Q: What does rev-vdW-DF2 give for SiF4 adsorbed on the bare (110) facet of W (non-dissociative adsorption, θ = 0.88 nm⁻²) (remark: partly dissociated, with a bond stretched by over 18%; at best metastable, as a reacted form is lower in r2SCAN+rVV10)?
A: The min. d(Si–W), adsorbate Si to surface W is 2.56 Å.